DFT results

rev-vdW-DF2 predicts that an ordered monolayer of the alkyne C10H18 (R-C≡CH → RCC* + ½ H2, R = octyl) on bare (111)-oriented iridium surface (coverage 3.93 molecules nm⁻², 1 per surface cell) (remark: not checked against measurements; a thicker slab probably binds a little more strongly) has a per-molecule reaction energy ΔEr (from the uncoated surface and gaseous reactant, ΔEr < 0 favorable) of -2.30 eV and a reaction energy per unit area relative to the uncoated surface and gas-phase molecules (negative = favorable) of -9.0 eV/nm².